Formula, Case, Functional, Remark, Quadrupole coupling C_Q of ¹⁷O [MHz]
InGaZnO4 (amorphous), "O atom (bonded to 2 In, 1 Ga and 1 Zn; 3.63 Å from the defect) at interstitial H (charge +1; as a hydroxyl; nearest metals Zn at 2.5 Å, Ga at 2.5 Å, In at 2.6 Å, In at 3.4 Å and In at 3.4 Å)", LAK on r2SCAN geometries, such values missed their lab check; a learned potential made the glass, 2.82